Computed values

compound & space group & case & theory & remark & surface energy [J/m2] \\
\hline
Ir₂NiCu₂Al₅(010) & Amm2 & 4.2 Å thick layer & r²SCAN+rVV10 & doubtful: it includes the strain energy of another functional's geometry & 1.88 \\
MgAg₂GeO₄(100) & I4̄ & 12.5 Å thick layer & r2SCAN & - & 1.00 \\
CdInSbS(112̄0) & R3m & 11.0 Å thick layer & PBEsol & - & 0.30 \\
Ta2CN & P-6m2 & (11-20) surface, 6.0 Å film & LDA & doubtful: it includes the strain energy of another functional's geometry & 3.36 \\
Ag₂CuAl(110) & P4mm & 6.4 Å thick layer & PBEsol & - & 1.22 \\
TaSn₂(101) & I4/mcm & 8.6 Å thick layer & r²SCAN+SOC & - & 1.07 \\
RuCo₄Ni₂(100) & I4mm & 6.3 Å thick layer & PET-OMat-S (machine-learned potential) & doubtful: the cells may differ in a second way, such as a distortion that only some of them made, so their differences needn't come from the stated change & 2.46 \\
Ta8Ag & I4/mmm & (110) surface, 13.6 Å film & MS-PBEl & doubtful: it includes the strain energy of another functional's geometry & 2.85 \\
BaMg₃(110) & Fm3̄m & 16.5 Å thick layer & HSE06 & doubtful: it includes the strain energy of another functional's geometry & 0.51 \\
Hf₂ZrCoCu₂Al₃(010) & Amm2 & 5.6 Å thick layer & HSE12s & doubtful: it includes the strain energy of another functional's geometry & 2.11 \\
SrSnS₃(112̄0) & R3̄ & 13.6 Å thick layer & PBEsol & - & 0.34 \\
Ag3Al & C2/c & (001) surface, 9.4 Å film & HSEsol & doubtful: it includes the strain energy of another functional's geometry & 1.00 \\
VPd7 & I4/mmm & (100) surface, 7.7 Å film & PBEsol & - & 2.00 \\
Ti₄N₃(100) & I4/mmm & 6.3 Å thick layer & r²SCAN+D3(BJ) & - & 2.07 \\
Sr2Fe2OSe2F2 & I4/mmm & (100) surface, 6.0 Å film & r2SCAN & - & 0.92 \\
Au₂Cu(001) & I4/mmm & 17.2 Å thick layer & EAM (force field) & - & 1.15 \\
Cd₅ZnS₂Se₄(101̄0) & P31m & 18.9 Å thick layer & MACE-MPA-0 (machine-learned potential) & - & 0.27 \\
MgNi₃(0001) & P6₃/mmc & 6.2 Å thick layer & EAM (force field) & - & 1.13 \\
CaY2O2 & I4/mmm & (100) surface, 3.9 Å film & LDA & doubtful: it includes the strain energy of another functional's geometry & 0.84 \\
Sr2AgBi & Fm-3m & (110) surface, 8.4 Å film & MACE-MPA-0 (machine-learned potential) & - & 0.45 \\
Pt4Ni & I4/m & (110) surface, 4.3 Å film & BEEF-vdW & doubtful: it includes the strain energy of another functional's geometry & 2.02 \\
Mg₇In₂(112̄0) & P3̄1m & 5.5 Å thick layer & MS0 & doubtful: it includes the strain energy of another functional's geometry & 0.66 \\
PtAuAgZn(110) & P4mm & 8.1 Å thick layer & optB88-vdW & doubtful: it includes the strain energy of another functional's geometry & 1.48 \\
BaScAu(100) & P4/nmm & 14.5 Å thick layer & HSE06 & doubtful: it includes the strain energy of another functional's geometry & 0.66 \\
GaAlAsSb(010) & Pmm2 & 18.8 Å thick layer & r²SCAN+D4+SOC & doubtful: it includes the strain energy of another functional's geometry & 0.76 \\
Ca₃Pd₄Bi₂(001) & C2/m & 8.9 Å thick layer & PBEsol & - & 0.82 \\
Au₅Cu(010) & Cmmm & 12.2 Å thick layer & HSE06 & doubtful: it includes the strain energy of another functional's geometry & 0.88 \\
GaAl₄As₂Sb₃(100) & I4̄m2 & 8.4 Å thick layer & LDA & doubtful: it includes the strain energy of another functional's geometry & 0.72 \\
MgTiIrAl(110) & F4̄3m & 8.8 Å thick layer & WC & doubtful: it includes the strain energy of another functional's geometry & 1.89 \\
La₂Au₂Al(101) & P4/mbm & 10.8 Å thick layer & r2SCAN & - & 1.01 \\
TiNb₅Mo₆(001) & Immm & 20.3 Å thick layer & PBEsol & - & 2.76 \\
Co3Si & Cmcm & (010) surface, 11.0 Å film & BLYP & doubtful: it includes the strain energy of another functional's geometry & 1.90 \\